{"compound": "monoclinic P21/c ZrO2 with 6.25% cation-site Sc doping and 1.56% of O sites vacant for charge compensation", "system": "in-plane cell vectors of the polar phase's (001) plane scaled by -2% biaxial strain, own orientation of lowest energy, one special quasi-random Zr30Sc2O63 cell", "method": "r2SCAN+rVV10", "remark": "not checked against measurements", "energy relative to the polar Pca21 film [meV per formula unit]": -24.3}
{"compound": "monoclinic P21/c Hf0.5Zr0.5O2 with 3.12% cation-site Ca doping and 1.56% of O sites vacant for charge compensation", "system": "in-plane cell vectors of the polar phase's (001) plane scaled by -2% biaxial strain, own orientation of lowest energy, one special quasi-random Zr16Hf15CaO63 cell", "method": "DFT-LDA", "remark": "not checked against measurements", "energy relative to the polar Pca21 film [meV per formula unit]": -22.8}
{"compound": "t-phase Hf0.5Zr0.5O2 (P42/nmc) with 6.25% Gd (cation-site basis) and 1.56% compensating O vacancies (O-site basis)", "system": "in-plane cell vectors of the polar phase's (111) plane scaled by +3% biaxial strain, own orientation of lowest energy, one special quasi-random Hf15Zr15Gd2O63 cell", "method": "r2SCAN+rVV10", "remark": "this method missed its lab check; the tetragonal cell is distorted, and is tetragonal only on average", "energy relative to the polar Pca21 film [meV per formula unit]": -5.0}
{"compound": "orthorhombic Pbcn HfO2", "system": "epitaxially strained to the (001) plane of the polar phase at 0% biaxial strain, in its own lowest-energy orientation", "method": "GGA-PBEsol", "remark": "not checked against measurements", "energy relative to the polar Pca21 film [meV per formula unit]": 78.2}
{"compound": "antipolar orthorhombic (Pbca) HfO2 doped with 3.12 cat.% Ba, charge-compensated by oxygen vacancies on 1.56% of the O sites", "system": "in-plane cell vectors of the polar phase's (001) plane scaled by 0% biaxial strain, own orientation of lowest energy, one special quasi-random Hf31BaO63 cell", "method": "r2SCAN+rVV10", "remark": "not checked against measurements", "energy relative to the polar Pca21 film [meV per formula unit]": -19.0}
{"compound": "monoclinic (P21/c) ZrO2 with Gd on 6.25% of the cation sites and compensating vacancies on 1.56% of the O sites", "system": "clamped to the polar phase's (001) plane at -2% biaxial strain, in its own lowest orientation, one quasi-random Zr30Gd2O63 cell", "method": "r2SCAN+rVV10", "remark": "not checked against measurements", "energy relative to the polar Pca21 film [meV per formula unit]": -5.4}
{"compound": "P21/c monoclinic phase of Hf0.5Zr0.5O2 with Ce dopants occupying 6.25% of cation sites", "system": "in-plane cell vectors of the polar phase's (111) plane scaled by -1% biaxial strain, own orientation of lowest energy, one special quasi-random Hf15Zr15Ce2O64 cell", "method": "r²SCAN", "remark": "not checked against measurements; the monoclinic phase is strongly distorted", "energy relative to the polar Pca21 film [meV per formula unit]": 14.1}
{"compound": "t-phase ZrO2 (P42/nmc) with 3.12% Ba (cation-site basis) and 1.56% compensating O vacancies (O-site basis)", "system": "in-plane cell vectors of the polar phase's (111) plane scaled by -3% biaxial strain, own orientation of lowest energy, one special quasi-random Zr31BaO63 cell", "method": "DFT-LDA", "remark": "the same calculation in r2SCAN+rVV10 missed its lab check; the tetragonal cell is distorted, and is tetragonal only on average", "energy relative to the polar Pca21 film [meV per formula unit]": -43.9}
{"compound": "polar orthorhombic (Pca21) Hf0.5Zr0.5O2 with Ti on 6.25% of the cation sites", "system": "in-plane cell vectors of the polar phase's (001) plane scaled by +1% biaxial strain, own orientation of lowest energy, one special quasi-random Hf15Zr15Ti2O64 cell", "method": "r²SCAN", "remark": "not checked against measurements", "energy relative to the polar Pca21 film [meV per formula unit]": -4.6}
{"compound": "antipolar orthorhombic (Pbca) ZrO2 doped with 3.12 cat.% Sr, charge-compensated by oxygen vacancies on 1.56% of the O sites", "system": "in-plane cell vectors of the polar phase's (001) plane scaled by +1% biaxial strain, own orientation of lowest energy, one special quasi-random Zr31SrO63 cell", "method": "GGA-PBEsol", "remark": "not checked against measurements", "energy relative to the polar Pca21 film [meV per formula unit]": -14.7}
{"compound": "antipolar orthorhombic (Pbca) Hf0.5Zr0.5O2 doped with 6.25 cat.% Y, charge-compensated by oxygen vacancies on 1.56% of the O sites", "system": "in-plane cell vectors of the polar phase's (111) plane scaled by +3% biaxial strain, own orientation of lowest energy, one special quasi-random Hf15Zr15Y2O63 cell", "method": "GGA-PBEsol", "remark": "not checked against measurements", "energy relative to the polar Pca21 film [meV per formula unit]": -2.1}
{"compound": "t-phase HfO2 (P42/nmc) with 3.12% Ca (cation-site basis) and 1.56% compensating O vacancies (O-site basis)", "system": "in-plane cell vectors of the polar phase's (111) plane scaled by -1% biaxial strain, own orientation of lowest energy, one special quasi-random Hf31CaO63 cell", "method": "GGA-PBEsol", "remark": "the same calculation in r2SCAN+rVV10 missed its lab check; the tetragonal cell is distorted, and is tetragonal only on average", "energy relative to the polar Pca21 film [meV per formula unit]": 41.2}
{"compound": "tetragonal polymorph of ZrO2 (P42/nmc)", "system": "epitaxially strained to the (111) plane of the polar phase at +2% biaxial strain, in its own lowest-energy orientation", "method": "r²SCAN", "remark": "the same calculation in r2SCAN+rVV10 missed its lab check", "energy relative to the polar Pca21 film [meV per formula unit]": 21.9}
{"compound": "monoclinic (P21/c) ZrO2 with Y on 6.25% of the cation sites and compensating vacancies on 1.56% of the O sites", "system": "clamped to the polar phase's (001) plane at 0% biaxial strain, in its own lowest orientation, one quasi-random Zr30Y2O63 cell", "method": "r2SCAN+rVV10", "remark": "not checked against measurements", "energy relative to the polar Pca21 film [meV per formula unit]": -18.1}
{"compound": "t-phase HfO2 (P42/nmc) with 3.12% Sr (cation-site basis) and 1.56% compensating O vacancies (O-site basis)", "system": "in-plane cell vectors of the polar phase's (111) plane scaled by -3% biaxial strain, own orientation of lowest energy, one special quasi-random Hf31SrO63 cell", "method": "DFT-LDA", "remark": "the same calculation in r2SCAN+rVV10 missed its lab check; the tetragonal cell is distorted, and is tetragonal only on average", "energy relative to the polar Pca21 film [meV per formula unit]": -3.2}
{"compound": "polar orthorhombic (Pca21) ZrO2 with Ge on 6.25% of the cation sites", "system": "clamped to the polar phase's (111) plane at +2% biaxial strain, in its own lowest orientation, one quasi-random Zr30Ge2O64 cell", "method": "DFT-LDA", "remark": "not checked against measurements; the polar phase is strongly distorted; the best-oriented polar phase is strongly distorted", "energy relative to the polar Pca21 film [meV per formula unit]": 0.0}
{"compound": "antipolar orthorhombic (Pbca) ZrO2 with Ti on 6.25% of the cation sites", "system": "clamped to the polar phase's (111) plane at 0% biaxial strain, in its own lowest orientation, one quasi-random Zr30Ti2O64 cell", "method": "DFT-LDA", "remark": "not checked against measurements", "energy relative to the polar Pca21 film [meV per formula unit]": -10.5}
{"compound": "monoclinic P21/c HfO2 with 6.25% cation-site Al doping and 1.56% of O sites vacant for charge compensation", "system": "in-plane cell vectors of the polar phase's (111) plane scaled by 0% biaxial strain, own orientation of lowest energy, one special quasi-random Hf30Al2O63 cell", "method": "r²SCAN", "remark": "not checked against measurements; the monoclinic phase is strongly distorted", "energy relative to the polar Pca21 film [meV per formula unit]": -0.9}
{"compound": "antipolar orthorhombic (Pbca) Hf0.5Zr0.5O2 doped with 6.25 cat.% Al, charge-compensated by oxygen vacancies on 1.56% of the O sites", "system": "in-plane cell vectors of the polar phase's (001) plane scaled by +2% biaxial strain, own orientation of lowest energy, one special quasi-random Hf15Zr15Al2O63 cell", "method": "HSE06 on r2SCAN+rVV10 geometries", "remark": "not checked against measurements", "energy relative to the polar Pca21 film [meV per formula unit]": 12.2}